{"formula": "monoclinic HfSnO4", "sg": "P21/c, monoclinic", "case": "(0 0 1)-oriented surface, 10.7 Å film", "xc": "r2SCAN+rVV10", "remark": "doubtful: it includes the strain energy of another functional's geometry", "surface energy [J/m²]": 1.82}